When SrFeBi₂O₆ (space group R3, no. 146) (uniaxial [0001] strain of +1%) is calculated with PET-OMat-S (machine-learned potential), the energy relative to the unstrained cell is 0.459 meV/atom and the uniaxial stress, positive in tension is 0.913 GPa.
We ran PET-MAD-S 1.6 (machine-learned potential) on Fr₂NiH₄ (space group I4/mmm, no. 139) and found that its shear modulus (Hill average) is 6.65 GPa, its Young's modulus (Hill average) is 17.10 GPa, its elastic constant C11 is 20.90 GPa, its elastic constant C12 is 8.10 GPa, its elastic constant C13 is 7.51 GPa and its elastic constant C33 is 34.35 GPa.
We ran PBEsol+D3(BJ) on ordered InTe₀.₂₅S₀.₇₅ (space group C2/m, no. 12) (Cm atomic arrangement with 50% mixed pairs) (remark: doubtful: it includes the strain energy of another functional's geometry) and found that its formation energy is -0.45 eV per atom.
We ran GGA-PBEsol on W₂Ru₇Co₃ (space group Pm, no. 6) and found that its density is 13.40 g/cm³, its mean distance to the nearest neighbour is 2.577 Å, its lattice constant a is 4.605 Å, its lattice constant b is 2.674 Å, its lattice constant c is 12.60 Å and its β of the conventional cell is 90.15 °.
We ran GGA-PBEsol on D019 Ti₃In (space group P6₃/mmc, no. 194) (under biaxial strain of +0.5% in the (0001) plane) and found that its volume is 17.5 Å³ per atom.
We ran GGA-PBEsol on NiPd₃Au₃Al (space group Ama2, no. 40) and found that its formation energy is -0.32 eV per atom.
When Ag₈Zr (space group I4/mmm, no. 139) is calculated with vdW-DF3-opt1, the volume is 17.5 Å³ per atom.
When Ti5Fe4Rh (space group P4/mmm) is calculated with SevenNet-0 (machine-learned potential), the bulk modulus is 180 GPa.
When CsRbMgI₄ (space group Cmmm, no. 65) is calculated with vdW-DF2, the hole mass (harmonic mean over directions) is 1.217 m_e and the energy relative to the I4mm order is -0.087 meV/atom.
We ran HSE on Cd2Zn2Se3Te (space group C2) (+1% biaxial strain in the (001) plane) and found that its volume is 27.6 Å³ per atom.
We ran LAK on Pb2W2S3Se5 (space group P3m1) (remark: doubtful: it includes the strain energy of another functional's geometry) and found that its formation energy is -0.02 eV per atom.
When Y₄Po₃Te (space group Pm3̄m, no. 221) is calculated with HSE, the formation energy is -1.23 eV per atom.